Simulation summary

formula & case & functional & remark & result \\
\hline
gaseous CoCl2(tmeda)⁺ & quintet, cation of: dichloro(tetramethylethylenediamine)cobalt & ωB97X-D3(BJ) & - & Co Hirshfeld charge 0.42 e; charge on each chlorine atom by Hirshfeld partitioning -0.10 e; Hirshfeld charge on the tetramethylethylenediamine ligand 0.79 e; spin population (Hirshfeld) of the cobalt atom 2.95; integrated spin density on each Cl atom (Hirshfeld partitioning) 0.37; Hirshfeld spin population on the tetramethylethylenediamine ligand 0.32 \\
amorphous In-Ga-Zn oxide (In:Ga:Zn = 4:1:1) & Ga atom (bonded to 4 O; 1.64 Å from the defect) at an O vacancy (charge +2; the missing O was bonded to 3 In and 1 Ga; nearest metals Ga at 1.6 Å, In at 2.1 Å, In at 2.5 Å, In at 2.8 Å and In at 3.3 Å) & r2SCAN & not checked against measurements; a learned potential made the glass; without the cell's charged background, about 0.2 eV higher per unit of positive charge; with the core hole its sign may differ & initial-state chemical shift of the Ga 1s binding energy from its mean in the defect-free film 0.25 eV; defect-induced initial-state shift in the Ga 1s binding energy of the same atom 0.40 eV \\